We ran DFT-r2SCAN on the Zn_i defect in α-quartz GeO2 (P3_121, trigonal) and found that its closest zinc–oxygen distance, charge state +2 is 1.97 angstrom and its closest zinc–oxygen distance, charge state 0 is 1.83 angstrom.